DFT results

According to r2SCAN on HSE06 geometries, Si-site Pt (Pt_Si) in 4H-SiC (4H polytype, charge +1, spin 1/2, on the hexagonal site of Si, about Cs symmetry, nucleus: Si with 4 C at 1.87 to 1.88 Å, 3.14 Å from the atom with the most spin, mean of 2 alike) has a local spin population from Voronoi analysis of 0.020 electrons.
At the PBEsol on HSE06 geometries level, the Lu–Ti complex (Lu_Hf–Ti_Hf) in m-HfO2 (charge +1, spin 1, about C1 symmetry, nucleus: Lu with 7 O at 2.14 to 2.30 Å, part of the defect, 3.88 Å from the atom with the most spin) shows a local spin population from Voronoi analysis of 0.013 electrons.
At the hybrid DFT (HSE06) level, Y on La's site next to Zr on La's site in hexagonal La2O3 (space group P-3m1) (charge 0, spin 1/2, about Cs symmetry, nucleus: La with 7 O at 2.37 to 2.97 Å, 3.62 Å from the atom with the most spin, mean of 2 alike) (remark: this charge is never the stable one) shows a local spin population from Voronoi analysis of 0.059 electrons, a l = 1 component of the spin population in the atom's PAW sphere of 0.002 electrons, a d contribution to the site's PAW-sphere spin magnetisation of 0.025 electrons and an atomic f spin population ρf (PAW sphere) of 0.008 electrons.
According to hybrid DFT (HSE06), O on P's site next to S on P's site in zinc-blende GaP (space group F-43m) (charge +1, spin 1/2, about Cs symmetry, nucleus: P with 4 Ga at 2.34 to 2.37 Å, 6.03 Å from the atom with the most spin) (remark: this charge is never the stable one) has a local spin population from Voronoi analysis of 0.011 electrons, a site-projected net spin of s character (PAW sphere) of 0.001 electrons and a l = 1 component of the spin population in the atom's PAW sphere of 0.006 electrons.
At the hybrid DFT (HSE06) level, the N–Y complex (N_O–Y_Zr) in monoclinic ZrO2 (space group P2_1/c, no. 14) (charge +3, spin 1/2, on the O site with 3 Zr at a mean 2.09 Å, about C1 symmetry, nucleus: Y with 6 O at 2.16 to 2.35 Å, part of the defect, 3.63 Å from the atom with the most spin) shows a local spin population from Voronoi analysis of 0.001 electrons.
According to DD-PBE0 on HSE06 geometries, the Al–Ti complex (Al_Si–Ti_Hf) in zircon-type HfSiO4 (charge +2, spin 3/2, about C1 symmetry, nucleus: Ti with 7 O at 1.93 to 2.30 Å, part of the defect, 4.64 Å from the atom with the most spin) has a local spin population from Voronoi analysis of -0.036 electrons.
According to DD-PBE0 on HSE06 geometries, Ti-site Mn (Mn_Ti) in rutile (TiO2) (charge -1, spin 2, about D2h symmetry, nucleus: Ti with 6 O at 1.89 to 2.00 Å, 2.9 Å from the atom with the most spin, mean of 2 alike) has a local spin population from Voronoi analysis of 0.025 electrons.
According to r2SCAN on HSE06 geometries, the Pt–Se complex (Pt_Si–Se_Si) in Si (charge +1, spin 1/2, about C1 symmetry, nucleus: Pt with 3 Si at 2.32 to 2.34 Å and 1 Se at 2.52 Å, part of the defect and with the most spin) (remark: sensitive to the k-mesh) has a local spin population from Voronoi analysis of 0.224 electrons.